Calculated properties

PBEsol run on CrP4 (chromium tetraphosphide), thin (001)-oriented layer, thickness t ≈ 11 Å finished: a-axis lattice constant = 5.146 Å, b lattice parameter = 5.914 Å, mean NN distance = 2.209 Å, thickness excluding van der Waals radii = 8.985 Å
PBEsol+DMFT run on Fe2 P4 Sr1 (I4/mmm, no. 139) finished: maximum PM-phase persistent d-shell moment = 0.209 Bohr magnetons, maximum short-time (τ = 0) d-shell moment = 1.655 Bohr magnetons